Computed values

crystal	symmetry	functional	result
orthorhombic RbCuPu2S4	Cmcm, #63	r2SCAN meta-GGA	volume 24.6 Å³ per atom
triclinic La6TcI10	P-1, #2	r2SCAN+rVV10	magnetic moment 0.00 μB per atom
CrV(PO4)2F2	P-1	r2SCAN+U shifted to the HSE06 gap	refractive index at 589 nm (at 40° from c) 2.11; refractive index at 589 nm (at 47° from a) 2.31; refractive index at 589 nm (at 47° from b) 2.58
orthorhombic Mo2CoNi	Pmm2, #25	r2SCAN meta-GGA	elastic constant (C11) 398 GPa; elastic constant (C12) 133 GPa; elastic constant (C13) 169 GPa; elastic constant (C22) 424 GPa; elastic constant (C23) 141 GPa; elastic constant (C33) 434 GPa